- interstitial boron (B) at the metastable coincident interface between N-terminated WC-type TaN(0001) and Al-terminated θ-CuAl2(001), one solute atom per 1.08 nm², matched at 3:15 surface cells, rotated by 15°, TaN strained by 0.1% and -3.7%: r2SCAN (remark: not checked against measurements; an idealized interface, with no sites tried inside the TaN; the clean interface may be only metastable; a lower structure may exist) most negative segregation energy from an interstitial site in bulk CuAl2 (negative if segregation is favoured) -0.51 eV